Computed values

formula & symmetry & method & heat of formation [eV atom⁻¹] \\
\hline
MnFeGa2Rh4O12 & P-6m2 & r2SCAN+U & -1.46 \\
hexagonal scandium rhodium boride ScRhB & P-62m & DFT-r2SCAN & -0.84 \\
triclinic ruthenium gold phosphide RuAu$_3$P$_3$ & P-1 & r2SCAN+rVV10 & -0.29 \\
Ba3RuNb4O15 & P4/mbm & DFT-r2SCAN & -2.87 \\